Relaxed structures from a DFT study of the recoil ejection of F from the surface of fluorinated anatase TiO2(101), with 5.2 terminal F and 5.2 bridging F per nm²

They can include metastable forms, forms that only their symmetry keeps from distorting, and reference structures, such as a clean host or a free molecule. Many lattices were held, and may come from another functional. Learned potentials proposed many of the starting structures, and made any amorphous part.

A slab (24 F, 84 O and 48 Ti atoms), relaxed in r2SCAN with the first 42 atoms held:
156
Lattice="11.3252 0 0 0 10.2475 0 0 0 29" pbc="T T F"
F 3.767 3.546 2.002
F 7.538 3.544 2.002
F 11.314 3.545 2
F 1.879 8.669 2.002
F 5.65 8.667 2.001
F 9.429 8.669 2.001
F 3.764 1.224 3.089
F 7.542 1.224 3.09
F 11.317 1.224 3.089
F 1.877 6.347 3.089
F 5.652 6.347 3.089
F 9.429 6.348 3.089
Ti 3.766 3.128 3.697
Ti 7.542 3.128 3.697
Ti 11.317 3.127 3.695
Ti 1.878 8.25 3.698
Ti 5.652 8.25 3.697
Ti 9.428 8.251 3.696
O 1.878 3.411 3.979
O 5.653 3.412 3.981
O 9.428 3.411 3.98
O 3.765 8.535 3.982
O 7.541 8.535 3.98
O 11.316 8.536 3.98
O 3.765 4.921 4.495
O 7.541 4.921 4.493
O 11.316 4.92 4.493
O 1.878 10.044 4.495
O 5.653 10.044 4.493
O 9.428 10.045 4.494
Ti 3.766 0.142 4.724
Ti 7.541 0.141 4.724
Ti 11.317 0.142 4.724
Ti 1.879 5.265 4.725
Ti 5.654 5.265 4.725
Ti 9.43 5.266 4.725
O 3.767 1.957 5.402
O 7.542 1.957 5.403
O 11.316 1.958 5.403
O 1.879 7.081 5.402
O 5.655 7.081 5.403
O 9.43 7.081 5.403
O 1.873 4.931 6.586
O 5.656 4.932 6.587
O 9.433 4.931 6.586
O 3.771 10.055 6.586
O 7.536 10.055 6.586
O 11.318 10.055 6.586
Ti 3.766 1.682 7.279
Ti 7.542 1.681 7.279
Ti 11.318 1.681 7.28
Ti 1.88 6.805 7.28
Ti 5.655 6.805 7.28
Ti 9.429 6.806 7.28
O 1.88 2.036 7.475
O 5.654 2.041 7.47
O 9.429 2.035 7.477
O 3.766 7.159 7.476
O 7.543 7.16 7.475
O 11.317 7.165 7.47
O 3.766 3.516 8.064
O 7.544 3.516 8.062
O 11.317 3.513 8.061
O 1.881 8.64 8.062
O 5.654 8.636 8.061
O 9.429 8.64 8.064
Ti 1.879 3.873 8.256
Ti 5.656 3.873 8.255
Ti 9.429 3.874 8.255
Ti 3.766 8.998 8.254
Ti 7.541 8.998 8.256
Ti 11.318 8.997 8.254
O 3.774 0.606 8.937
O 7.532 0.605 8.937
O 11.32 0.606 8.939
O 1.87 5.729 8.937
O 5.658 5.73 8.939
O 9.436 5.73 8.937
O 1.873 3.573 10.146
O 5.657 3.573 10.144
O 9.434 3.574 10.145
O 3.771 8.698 10.145
O 7.536 8.697 10.146
O 11.32 8.696 10.144
Ti 3.767 0.3 10.821
Ti 7.542 0.299 10.821
Ti 11.318 0.298 10.821
Ti 1.879 5.422 10.822
Ti 5.655 5.422 10.822
Ti 9.43 5.424 10.822
O 1.88 0.655 11.03
O 5.654 0.656 11.026
O 9.429 0.655 11.027
O 3.767 5.779 11.027
O 7.543 5.779 11.03
O 11.317 5.779 11.026
O 3.767 2.142 11.601
O 7.543 2.141 11.601
O 11.317 2.138 11.608
O 1.88 7.265 11.601
O 5.654 7.262 11.608
O 9.429 7.266 11.601
Ti 1.879 2.483 11.818
Ti 5.655 2.48 11.815
Ti 9.429 2.484 11.815
Ti 3.767 7.608 11.814
Ti 7.542 7.607 11.817
Ti 11.318 7.604 11.815
O 1.873 4.368 12.492
O 5.656 4.361 12.49
O 9.434 4.369 12.492
O 3.771 9.493 12.491
O 7.535 9.492 12.492
O 11.318 9.485 12.49
O 1.884 2.212 13.691
O 5.655 2.201 13.691
O 9.423 2.212 13.689
O 3.76 7.336 13.689
O 7.547 7.336 13.691
O 11.319 7.325 13.691
Ti 5.655 4.04 14.334
Ti 9.429 4.049 14.337
Ti 1.878 4.05 14.338
Ti 3.766 9.173 14.337
Ti 7.54 9.175 14.337
Ti 11.318 9.164 14.334
O 3.765 4.373 14.599
O 7.545 4.375 14.599
O 11.316 4.398 14.584
O 1.882 9.499 14.599
O 5.653 9.521 14.584
O 9.427 9.497 14.599
O 3.761 0.772 15.145
O 7.548 0.773 15.14
O 11.317 0.771 15.085
O 1.886 5.897 15.14
O 5.655 5.896 15.084
O 9.424 5.896 15.145
Ti 9.435 1.05 15.421
Ti 1.87 1.052 15.423
Ti 5.653 1.053 15.433
Ti 3.773 6.174 15.42
Ti 7.533 6.176 15.423
Ti 11.316 6.177 15.433
F 1.837 2.956 15.999
F 5.658 2.956 16.003
F 9.475 2.954 15.997
F 3.812 8.078 15.996
F 7.5 8.08 15.999
F 11.321 8.08 16.003
F 1.82 0.612 17.125
F 5.662 0.611 17.134
F 9.494 0.611 17.122
F 0 5.734 17.134
F 3.832 5.735 17.121
F 7.482 5.737 17.124
